Calculations on orthorhombic HoSeF (No. 62) (at T = 300 K) with DFT (r2SCAN) yield a grain-interior phonon thermal conductivity parallel to a at 100 nm grain size of 2.1 W m-1 K-1, an intragranular κ_lat along the b axis (grain size 100 nm) of 5.0 W m-1 K-1 and an intragrain lattice thermal conductivity along c for a grain size of 100 nm of 2.4 W m-1 K-1.
Calculations on triclinic AsS₅F (No. 1) with r2SCAN+rVV10 and r2SCAN (remark: signs depend on the cell's orientation) yield a piezoelectric coefficient e21 of 0.01 C/m2, a piezoelectric coefficient e22 of -0.11 C/m2, a piezoelectric coefficient e23 of -0.02 C/m2, a piezoelectric coefficient e24 of -0.06 C/m2, a piezoelectric coefficient e25 of 0.01 C/m2 and a piezoelectric coefficient e26 of 0.06 C/m2.
With r2SCAN + SOC, we obtain for holes in Sr2ZnWO6 (I4/m) an absolute Seebeck coefficient S(T = 600 K) at doping level N = 1e+18 cm⁻³ of 782 μV/K, an absolute Seebeck coefficient S(T = 600 K) at doping level N = 1e+19 cm⁻³ of 584 μV/K, an absolute Seebeck coefficient S(T = 600 K) at doping level N = 1e+20 cm⁻³ of 386 μV/K and an absolute Seebeck coefficient S(T = 600 K) at doping level N = 1e+21 cm⁻³ of 196 μV/K.
With DFT (r2SCAN), we obtain for rhombohedral IrLu₆O₁₂ (No. 148) an average on-site IFC (Lu) of 242 N/m, an average on-site IFC (Ir) of 691 N/m and an average on-site IFC (O) of 197 N/m.
With r2SCAN+rVV10 and r2SCAN, we obtain for KTlCl4 (I41/a) an electron polaron coupling constant α of 5.41, an electron polaron binding energy E_p of 94 meV, a polaron-renormalized electron effective mass of 3.4 mₑ, a hole Fröhlich coupling constant of 14.7 and a mean longitudinal optical phonon energy of 16 meV.
With r2SCAN + SOC, we obtain for n-type carriers in orthorhombic Th₂O₉P₂ (No. 64) (remark: The electrons are so heavy that they may hop rather than move in bands, which the calculation assumes) an absolute Seebeck coefficient S(T = 900 K) at doping level N = 1e+18 cm⁻³ of -852 μV/K, an absolute Seebeck coefficient S(T = 900 K) at doping level N = 1e+19 cm⁻³ of -653 μV/K, an absolute Seebeck coefficient S(T = 900 K) at doping level N = 1e+20 cm⁻³ of -455 μV/K and an absolute Seebeck coefficient S(T = 900 K) at doping level N = 1e+21 cm⁻³ of -257 μV/K.
With r2SCAN+rVV10 and HSE06, we obtain for monoclinic GdNO₅H₂ (No. 4) (remark: signs depend on the cell's orientation) a piezoelectric coefficient e34 of 0.17 C/m2 and a piezoelectric coefficient e36 of -0.06 C/m2.
Calculations on orthorhombic Cu₂SiTe₂Se (No. 36) with r2SCAN + SOC (remark: The undoped crystal's own electrons and holes change the coefficient by 10 μV/K or more up to 10¹⁹ per cm³ at 600 K and up to 10²⁰ at 900 K, and the second set's often at heavier doping and lower temperature too. Those values, of which some even have their sign reversed, hang on the gap, and on giving electrons and holes the same relaxation time. r2SCAN usually makes a gap too narrow. HSE06 gives these bands a gap of 0.94 eV) yield an undoped a-axis Seebeck coefficient at 300 K of -63 μV/K, an undoped a-axis Seebeck coefficient at 600 K of -101 μV/K, an undoped a-axis Seebeck coefficient at 900 K of -75 μV/K, an undoped thermopower at 300 K with ∇T along b of -153 μV/K, an undoped thermopower at 600 K with ∇T along b of -98 μV/K and an undoped thermopower at 900 K with ∇T along b of -55 μV/K.